[DFT (r2SCAN)] rock-salt CaSe in Fm-3m: effective mass of electrons = 0.40 mₑ
[DFT-PBE] Ba2ScTaO6 in P4/mmm, +1.5% biaxial strain in the (110) plane, other dimensions held (remark: doubtful): average electronic part of the relative permittivity = 5.053, long-wavelength index of refraction (isotropic average) = 2.248